Computed values

formula & system & method & remark & Rice-Wang change in work of separation per solute atom, solute at its most stable site on either fracture surface (negative if embrittling) [eV] \\
\hline
Ta_Ni at the Σ3 (112)[1-10] STGB in CsCl-type NiAl & 1 solute atom per 0.80 nm² & RPBE & not checked against measurements & -0.11 \\